Calculated properties

At the BEEF-vdW level, platinum tantalum bromide (PtTaBr$_6$) (space group C2/m) (remark: doubtful: it includes the strain energy of another functional's geometry) shows a formation energy of -0.7 eV per atom.
At the RPA@r2SCAN level, niobium germanide (Nb$_2$Ge) (space group I4/mmm) shows a formation energy of -0.3 eV per atom.
At the DFT (LDA) level, indium telluride (InTe$_2$) (space group C2/m) (remark: doubtful: it includes the strain energy of another functional's geometry) shows a formation energy of -0.2 eV per atom.
According to MS-B86bl, ordered InTe$_{0.5}$Se$_{0.5}$ (space group P3m1) (remark: doubtful: it includes the strain energy of another functional's geometry) has a formation energy of -0.4 eV per atom.
At the DFT (LDA) level, Sr2PtAl (space group R3m) shows a formation energy of -0.7 eV per atom.
At the mBEEF level, Sr2AuZn (space group P21/m) (remark: doubtful: it includes the strain energy of another functional's geometry) shows a formation energy of -0.5 eV per atom.
At the MS-B86bl level, CH$_6$F$_6$N$_3$P (space group R$\bar{3}$m) (remark: doubtful: it includes the strain energy of another functional's geometry) shows a formation energy of -1.2 eV per atom.
According to DFT-r2SCAN, silver aluminum fluoride (Ag$_3$AlF$_8$) (space group C222) has a formation energy of -2.1 eV per atom.
According to rev-vdW-DF2, niobium molybdenum selenide (NbMoSe$_4$) (space group P$\bar{3}$m1) has a formation energy of -0.8 eV per atom.
At the SevenNet-l3i5+D3(BJ) (machine-learned potential) level, Ac$_2$HfN$_2$S$_2$ (space group I4/mmm) shows a formation energy of -2.1 eV per atom.
At the DFT (LDA) level, MnCu$_3$Te$_2$Se$_2$ (space group Cmm2) (remark: doubtful: it includes the strain energy of another functional's geometry) shows a formation energy of -0.1 eV per atom.
According to DFT-r2SCAN, SrCuCd2F8 (space group Cmmm) has a formation energy of -2.7 eV per atom.